{"compound": "copper dialuminide", "space_group": "I4/mcm, tetragonal", "system": "Ir randomly substituted for Cu, Cu-site fraction 9%, overall site fraction 2.9/100", "method": "DFT-PBEsol", "typical dNN(Ir–Ir) [Å]": 4.73, "typical distance d(Ir–Cu) to the closest Cu atom [Å]": 2.51, "typical distance d(Ir–Al) to the closest Al atom [Å]": 2.54, "typical dNN(Cu–Cu) [Å]": 2.41, "typical distance d(Cu–Al) to the closest Al atom [Å]": 2.54, "typical dNN(Al–Al) [Å]": 2.71}